Calculated properties

r²SCAN run on Pd5As [#12] finished: plasma frequency = 3.54 eV, rms Fermi velocity ⟨v_F²⟩^(1/2) = 3.85 ×10⁵ m/s, ρ·λ = 15.9 ×10⁻¹⁶ Ω m², plasma frequency along the direction where it is lowest = 3.39 eV, ωp,max = 3.72 eV, ρλ along the most favorable axis = 14.5 ×10⁻¹⁶ Ω m²
r²SCAN run on La7Rh5 [C2/m] finished: bulk modulus = 59 GPa
r2SCAN+rVV10 run on YHgTc2O8 [#164] finished: magnitude of the Tc spin magnetic moment with spin-orbit coupling = 0.20 μB, total spin magnetic moment with spin-orbit coupling = 0.99 μB per formula unit
r²SCAN run on TiTaZn2 [#99] finished: saturation magnetization = 0.14 T, degree of spin polarisation at the Fermi energy = 21 %